| compound | space group | expt. | method | calculated band gap [eV] |
|---|---|---|---|---|
| rock-salt KBr | Fm-3m | band gap 7.5 eV | PBE+D3 | 4.51 |
| MgZn₂Te₃ | I4̄m2 | - | SCAN | 1.93 |
| hcp osmium | - | band gap 0 eV (a metal, no gap) | PBE | 0.00 |
| B3AlN4 | P3m1 | - | GLLB-SC | 6.04 |